Calculated properties

## Cl at the Σ3(112)[1-10] symmetric tilt GB in fcc Cu, substituting for Cu, 3.19 solute atoms per nm²
PBEsol + Landauer transport results
remark: the same calculation in r2SCAN missed its lab check on pure metals' clean boundaries; may not be converged
specific resistance added to the clean boundary's: 0.586 fΩ m²
specific resistance: 0.690 fΩ m²
mean electron reflection probability: 43.8 %
Landauer conductance per area: 0.6344 ×10¹⁵ S/m²

## P at the Σ3 (112)[1-10] CTB in BCC Mo, substituting for Mo, 8.22 solute atoms per nm²
LAK + Landauer transport results
remark: the same calculation in r2SCAN missed its lab check on pure metals' clean boundaries; the solute changed the boundary's structure; may not be converged
specific resistance added to the clean boundary's: 0.485 fΩ m²
specific resistance: 1.16 fΩ m²
mean electron reflection probability: 57.2 %
Landauer conductance per area: 0.4929 ×10¹⁵ S/m²

## Co at the (10-13)[1-210] symmetric tilt grain boundary in hcp Ru, substituting for Ru, 4.5 solute atoms per nm²
LDA + Landauer transport results
remark: the same calculation in r2SCAN missed its lab check on pure metals' clean boundaries; the functionals differ widely on the added resistance; what a magnetic solute adds depends strongly on the functional; the functionals differ on the solute's moment; may not be converged; its magnetic state is unsure
specific resistance added to the clean boundary's: 0.030 fΩ m²
specific resistance: 0.348 fΩ m²
mean electron reflection probability: 37.9 %
Landauer conductance per area: 1.089 ×10¹⁵ S/m²

## interstitial O at the Σ9 (221)[1-10] symmetric tilt grain boundary in CsCl-type RuAl, 3.75 solute atoms per nm²
LAK + Landauer transport results
remark: the same calculation in r2SCAN missed its lab check on pure metals' clean boundaries; may not be converged
specific resistance added to the clean boundary's: 0.403 fΩ m²
specific resistance: 1.30 fΩ m²
mean electron reflection probability: 64.2 %
Landauer conductance per area: 0.4924 ×10¹⁵ S/m²

## Al substituting for Ni at the Σ3 (111)[1-10] symmetric tilt grain boundary in CsCl-type NiAl, 1.76 solute atoms per nm²
PBEsol + Landauer transport results
remark: the same calculation in r2SCAN missed its lab check on pure metals' clean boundaries; may not be converged
specific resistance added to the clean boundary's: 0.069 fΩ m²
specific resistance: 0.748 fΩ m²
mean electron reflection probability: 44.8 %
Landauer conductance per area: 0.5989 ×10¹⁵ S/m²